Computed values

Task: estimate the DFT (r2SCAN) result for CaMgSi (001) in Pnma, orthorhombic (outermost layer Ca, subsurface Si, from the bulk band edges).
Answer: E_vac − E_CBM 2.2 eV

Q: What does DFT (r2SCAN) give for SrTi2O5 (001) in C2, monoclinic (outermost layer half a plane of Sr, subsurface O, from the bulk band edges)?
A: The E_vac − E_CBM is 2.3 eV.

Q: What does r²SCAN+U give for CoHfF6 (01-12) in R-3m, rhombohedral (outermost layer half a plane of F, subsurface CoHfF4)?
A: The specific surface energy is 0.4 J/m².

Q: What does r²SCAN with HSE06 band edges give for C incorporated on the N sublattice (C_N) in Zn2GaPN4 in I-4, tetragonal (in equilibrium with the phases into which the crystal would decompose)?
A: The formation energy in the +3 charge state with the Fermi level at the valence band maximum is 2.34 eV, the formation energy in the +2 charge state with the Fermi level at the valence band maximum is 2.57 eV, the formation energy in the +1 charge state with the Fermi level at the valence band maximum is 1.83 eV, the formation energy in the 0 charge state with the Fermi level at the valence band maximum is 2.47 eV and the formation energy in the -1 charge state with the Fermi level at the valence band maximum is 4.00 eV.

Q: What does hybrid DFT (HSE06) give for N incorporated on the S sublattice (N_S) in Zn4BeS5 in I-4m2, tetragonal (site 4f at 0 0.5 0.04) (remark: further charges may be stable)?
A: The (+1/-1) level relative to the valence band maximum is 0.23 eV and the (+1/-1) level's depth below the conduction band minimum is 3.52 eV.

Task: estimate the r²SCAN+rVV10 result for BaAuP (10-12) in P6_3/mmc, hexagonal (outermost layer AuP, subsurface 2 Ba).
Answer: direction-averaged surface stress (tensile positive) 0.2 N/m

Q: What does DFT (r2SCAN) give for BeSiAsP (110) in Cc, monoclinic (outermost layer half a plane of As, subsurface Be)?
A: The average surface energy is 1.22 J/m², the energy separation of unfilled surface states below the conduction-band bottom is 0.76 eV and the isotropic part of the mean tensile surface stress is 3.0 N/m.

Q: What does r²SCAN+U give for a neutral O vacancy in CaFe3O(PO4)3 in P21/m (site 2e at 0.12 0.25 0.09, O-rich)?
A: The formation enthalpy is 3.2 eV.

Task: estimate the hybrid DFT (HSE06) result for the S–Ti complex (S_N–Ti_Al) in wurtzite AlN in P6_3mc, hexagonal.
Answer: (+2/+1) level relative to the valence band maximum 2.57 eV, (+2/+1) level's depth below the conduction band minimum 3.03 eV, (+1/0) level relative to the valence band maximum 4.01 eV and (+1/0) level's depth below the conduction band minimum 1.58 eV

Task: estimate the DFT (r2SCAN) result for Sr2YRuO6 (010) in P2_1/c, monoclinic (outermost layer O, subsurface O and Sr, from the bulk band edges).
Answer: IP 5.6 eV

Task: estimate the r²SCAN+rVV10 with HSE06 band edges result for a H interstitial (H_i) in cinnabar HgTe.
Answer: (+1/-1) level relative to the valence band maximum 0.81 eV and (+1/-1) level's depth below the conduction band minimum 0.14 eV

Task: estimate the r²SCAN with HSE06 band edges result for the In self-interstitial (In_i) in In2AlN3 in Cmc2_1, orthorhombic (remark: further charges may be stable).
Answer: (+3/+1) level relative to the valence band maximum 1.88 eV and (+3/+1) level's depth below the conduction band minimum 0.18 eV

Q: What does hybrid DFT (HSE06) give for the Li–Li complex (Li_Ga–Li_Ga) in hexagonal GaN (remark: the host may rearrange around Li_Ga–Li_Ga(-1))?
A: The binding energy E_b (Li_Ga[-1] + Li_Ga[0] ⇌ (Li_Ga-Li_Ga)[-1], positive = bound) is 1.09 eV.

Q: What does DFT (r2SCAN) give for Ta3B4 (112) in Immm, orthorhombic (outermost layer B, subsurface TaB)?
A: The specific surface energy is 2.7 J/m².

Q: What does hybrid DFT (HSE06) give for the C–H complex (C_i–H_i) in diamond cubic Si?
A: The spin magnetic moment in the +1 charge state is 0 μ_B, the spin magnetic moment in the 0 charge state is 1 μ_B and the spin magnetic moment in the -1 charge state is 0 μ_B.

Q: What does r²SCAN+rVV10 with HSE06 band edges give for Be on Al's site in AgMg2AlSe4 in I-42m (in the growth that favours it most) (remark: further charges may be stable)?
A: The formation energy for E_F in the middle of the band gap is 0.44 eV.

Q: What does r²SCAN+rVV10 with HSE06 band edges give for the Se self-interstitial (Se_i) in Ba4SeS3 in Cmmm, orthorhombic (in the growth that favours it most)?
A: The formation energy for E_F in the middle of the band gap is 1.66 eV.

Q: What does r²SCAN+rVV10 with HSE06 band edges give for S on the Mo site (S_Mo) in MoSeS in P-3m1, trigonal (remark: further charges may be stable)?
A: The number of unpaired electrons in the 0 charge state is 0.00, the number of unpaired electrons in the -1 charge state is 1 and the number of unpaired electrons in the -2 charge state is 0.00.

Task: estimate the PBE0 result for the vacancy–H complex (V_N–H_i) in BN in F-43m, cubic (remark: v_N–H_i can rearrange into a lower defect; v_N can rearrange into a lower defect).
Answer: binding energy E_b (V_N[+1] + H_i[0] ⇌ (V_N-H_i)[+1], positive = bound) 4.06 eV and binding energy E_b (V_N[+1] + H_i[-1] ⇌ (V_N-H_i)[0], positive = bound) 4.64 eV

Q: What does r²SCAN+rVV10 give for Cu2MgGeTe4 (101) in I-42m, tetragonal (outermost layer half a plane of Mg, subsurface Te)?
A: The average surface energy is 0.54 J/m², the filled surface-state level above E_v is 0.17 eV and the isotropic part of the mean tensile surface stress is -0.2 N/m.

As measured, Co (Fm-3m) has a saturation magnetisation of 1.759 T (γ).
Task: estimate the DFT (r2SCAN) result for fcc Co.
Answer: magnetic polarization J 1.98 T and electron spin polarisation at ε_F -59 %

Task: estimate the DFT (r2SCAN) result for La2ScRhO6 (001) in P2_1/c, monoclinic (outermost layer half a plane of La2O2, subsurface 2 O).
Answer: energy separation of unfilled surface states below the conduction-band bottom 1.34 eV and direction-averaged surface stress (tensile positive) 0.0 N/m

Task: estimate the r²SCAN+rVV10 result for a neutral Se monovacancy (V_Se) in WMoSe4 in P-6m2, hexagonal (site 2g at 0 0 0.37, Se-rich).
Answer: formation enthalpy 3.0 eV

Q: What does DFT (r2SCAN) give for PbNb3S6 (10-10) in P6_3/mcm, hexagonal (outermost layer NbS2, subsurface PbNbS2)?
A: The direction-averaged surface stress (tensile positive) is 0.0 N/m.

Q: What does DFT (r2SCAN) give for Zr8N7 in C2/m?
A: The formation enthalpy is -1.8 eV atom⁻¹.

Task: estimate the hybrid DFT (HSE06) result for the F–vacancy complex (F_O–V_O) in monoclinic Ga2O3.
Answer: binding energy E_b (F_O[+1] + V_O[+2] ⇌ (F_O-V_O)[+3], positive = bound) -0.70 eV and binding energy E_b (F_O[+1] + V_O[0] ⇌ (F_O-V_O)[+1], positive = bound) 0.33 eV

Task: estimate the DFT (r2SCAN) result for CuIn2AsS2 (101) in I-4m2, tetragonal (outermost layer As, subsurface In).
Answer: vacuum work function 5.2 eV

Q: What does r²SCAN+rVV10 with HSE06 band edges give for a Cd monovacancy (V_Cd) in Ag2CdSnSe2S2 in Fmm2, orthorhombic (in the growth that favours it most)?
A: The formation energy in the 0 charge state with the Fermi level at the valence band maximum is 1.80 eV, the formation energy in the -1 charge state with the Fermi level at the valence band maximum is 2.06 eV and the formation energy in the -2 charge state with the Fermi level at the valence band maximum is 2.35 eV.

Q: What does DFT (r2SCAN) give for a neutral Se monovacancy (V_Se) in MgZn3Se4 in P-43m, cubic (Se-rich)?
A: The formation energy of the unrelaxed defect is 4.60 eV and the ΔM_net is 0.0 μ_B.

Task: estimate the hybrid DFT (HSE06) result for the C–P complex (C_Ge–P_Ge) in diamond-cubic Ge.
Answer: spin magnetic moment in the +1 charge state 0 μ_B, spin magnetic moment in the 0 charge state 1 μ_B and spin magnetic moment in the -1 charge state 0 μ_B

Q: What does hybrid DFT (HSE06) give for Zr incorporated on the Y sublattice (Zr_Y) in orthorhombic Y2TiO5 in Pnma, orthorhombic (site 4c at 0.14 0.25 0.56) (remark: further charges may be stable)?
A: The (+1/0) level relative to the valence band maximum is 4.38 eV and the (+1/0) level's depth below the conduction band minimum is 0.81 eV.

Q: What does r²SCAN with HSE06 band edges give for Pb incorporated on the Bi sublattice (Pb_Bi) in alpha-Bi2O3 in P2_1/c, monoclinic (site 4e at 0.02 0.18 0.36)?
A: The photoluminescence linewidth at 300 K for recombination of a conduction-band electron with the defect in charge state 0 is 0.54 eV.